Zr$_{5}$Ti$_{3}$Pd$_{2}$Au$_{2}$ in Imm2 by HSE => V/N 19.1 Å³ per atom